Simulation summary

* trigonal SiBCP (space group P3m1), (10-12) facet: r2SCAN+rVV10 (remark: may be polar) surface energy 2.57 J/m²
* cubic ordered Ti3In0.5Ga0.5 (space group Pm-3), (321) facet: DFT (PBEsol) work function 3.70 eV
* orthorhombic Sr2AlCrO5 (space group Ima2): r2SCAN meta-GGA volume 12.8 Å³ per atom
* trigonal KNaLa4Ge2Te3 (space group P3m1): DFT (PBEsol) volume 32.7 Å³ per atom
* trigonal Mg3In2Cl8 (space group P-3m1): r2SCAN+rVV10 density 2.78 g/cm³, cohesive energy 3.45 eV/atom
* tetragonal Ti2HSe (space group P4/nmm): r2SCAN+rVV10 shear modulus 50 GPa, Young's modulus 121 GPa
* W4GaB4 (space group Immm): DFT (PBEsol) bulk modulus 303 GPa
* triclinic YPa3Pt4 (space group P-1): r2SCAN meta-GGA volume 22.1 Å³ per atom
* Ba3AgWO6F (space group P21): r2SCAN meta-GGA density 6.86 g/cm³, energy above competing phases 61 meV/atom, cohesive energy 5.59 eV/atom
* InWO4 (space group P2/c): r2SCAN+U formation energy -2.04 eV per atom
* monoclinic KBa7Cu4(AsO4)7(SO4) (space group Pm): HSE06 hybrid DFT (remark: the magnetic order is undecided) largest atomic moment 0.75 μB, magnetisation 0.00 T, lead of parallel spins over the best other order -7 meV per magnetic atom
* monoclinic Cs2PbHf2O6 (space group P2_1/c): r2SCAN meta-GGA bulk modulus 75 GPa